Calculated properties

Formula	Symmetry	Method	Result
Ni5ZnGa2	Cmmm, orthorhombic	r2SCAN	formation enthalpy -0.32 eV per atom
La2MgPt4Sn3	P-4m2	r2SCAN	imaginary part of the interband dielectric function at 3 eV 8.6; imaginary part of the interband dielectric function at 5 eV 7.5
Ag3AsS4	P-43n, cubic	r2SCAN	max. NQR freq. (S) 16.6 MHz
Gd2Ti2O5Te2	I4/mmm, tetragonal	HSE06	theoretical VBM–CBM gap 0.00 eV